Computed values

## Pt2Te (P6_3/mmc, hexagonal), ε_[1-100] = +1.5%, uniaxial
r²SCAN results
remark: without LO-TO splitting
highest phonon wavenumber at q = 0 (without LO–TO splitting): 163 cm⁻¹

## MnCo (Pmma, orthorhombic), 8 GPa
PBEsol results
remark: without LO-TO splitting
highest phonon wavenumber at q = 0 (without LO–TO splitting): 342 cm⁻¹